Calculated properties

CrBr2Cl, sheet | PW91 | ionization energy: 6.5 eV
HfZrN2 (P-6m2), (11-20) surface, 7.9 Å film | optB88-vdW (remark: doubtful: it includes the strain energy of another functional's geometry) | E_surf: 2.8 J m⁻²
zincblende cadmium oxide, (110) facet, 5.5 Å thick film | r2SCAN+D4 | EA: 4.6 eV
NbW3Se8 (Pmm2), P at the Se position (P_Se) (site 1 of 4), P doping level: 12.5% | r2SCAN+rVV10 | lattice parameter a: 3.353 Å | b-axis length: 12.80 Å | lattice constant c: 5.799 Å | mean dopant-site bond length (CN = 3): 2.403 Å | per-atom volume change ΔV/V0: -1.494 %
HfNb2CN2 (P-3m1) | revPBE | electronic density of states near the Fermi level (within about 0.4 eV): 0.362 states/eV per atom
carobbiite (potassium fluoride), (001) facet, 21.2 Å thick film | LDA | EA: 0.9 eV
zincblende cadmium selenide (F-43m) | PET-OMat-S (machine-learned potential) | formation energy: -0.6 eV/atom; vs experimental value: CdSe (hexagonal, P63mc): formation enthalpy -136 kJ/mol
Sb2SeTe2 (R3m) | r2SCAN+D3(BJ) | lattice parameter a: 4.198 Å | lattice constant c: 30.06 Å | mass per unit volume: 6.274 g cm⁻³ | mean NN distance: 2.949 Å | mean interlayer d-spacing: 10.02 Å